Computed values

PBE run on Heusler SnMnNi2, (110) slab, 8.6 Å thick film finished: work function Φ = 4.4 eV
r²SCAN run on Sc2MgS4 [I41/amd], yttrium dopant on a scandium site, on 1 of 8 sublattice sites finished: substitution energy E_sub = -0.4 eV